At the PET-OMAD-S (machine-learned potential) level, Al1 C2 V1 in P3m1 shows a shear modulus (Hill average) of 68.59 GPa, a Young's modulus (Hill average) of 183.4 GPa, an elastic constant C11 of 299.0 GPa, an elastic constant C12 of 217.0 GPa, an elastic constant C13 of 91.50 GPa and an elastic constant C33 of 310.5 GPa.
At the LDA level, Ge3 Ni2 Pd4 in Amm2 shows a formation energy of -0.39 eV/atom.